Computed values

At the r2SCAN ΔSCF on r2SCAN+rVV10 geometries level, an S atom (in F3S, which has no bond to the surface; bonded to 3 F) of reacted SF4 (split into F3S (with no bond to the surface) and F (on Hf)) on fluorinated (1̄11) face of monoclinic-phase HfO₂ carrying 18.3 fluorine atoms per square nanometer (coverage 0.76 per nm²) (remark: not checked against measurements; the surface is metastable, as it has a lower form; other products may be lower) shows a S 2p3/2 XPS shift due to initial-state effects, relative to S with 4 bonded F neighbors in SF₄ vapor of 2.19 eV.